Calculated properties

- GeGa4Se7 (space group Pc, no. 7), Cl atom occupying a Se lattice site (ClSe) (site 2 of 7), 1 in 28: r2SCAN (remark: doubtful) energy of substitution 1.10 eV
- SrMg2In6 (100) surface (space group Immm, no. 71), 6.7 Å film: PBEsol (remark: doubtful: the cells may differ in a second way, such as a distortion that only some of them made, so their differences needn't come from the stated change) density of states within about 0.2 eV of the Fermi energy 0.548 states/eV per atom